the gas-phase reaction Sn(allyl)2 → Sn(allyl) + allyl was studied in ωB97M(2)//PBE0-D3(BJ) (remark: not checked against measurements), where its bond dissociation enthalpy at 298 K equals 187.0 kJ/mol. the calcium–indium neutral-atom pair in isolation (lowest electronic state found, head-on collision, by centre-of-mass energy) was studied in scalar-relativistic PBE0 (remark: not checked against measurements), where its distance of closest approach (at 1000 eV) equals 0.600 Å and its distance of closest approach (at 3000 eV) equals 0.4081 Å. The N–Pt complex (N_Si–Pt_Si) in c-elemental silicon (charge 0, spin 1/2, about C1 symmetry, nucleus: Si with 3 Si at 2.35 to 2.36 Å and 1 Pt at 2.37 Å, 2.37 Å from the atom with the most spin) was studied in PBEsol on HSE06 geometries (remark: this charge is never the stable one; the isotropic part lacks core polarization), where its isotropic ²⁹Si hyperfine coupling a equals -83.4 MHz and its axial ²⁹Si hyperfine coupling b (A∥ = a + 2b) equals -15.5 MHz. Within r²SCAN-D4/SMD//B3LYP-D4, the aqueous cleavage of the Ge-O bond of Ge(GeH3)3-OGeH3 (a cluster model of germanium's native oxide) by OH⁻ (3 further explicit waters, etchant at 1 mol/L, associative path) (remark: this method missed its lab check; the change with temperature is unreliable; rough, as its top isn't a saddle) is found to have a log10 of the Eyring rate per bond in s⁻¹ (80 °C, 1 mol/L of etchant) of 6.3.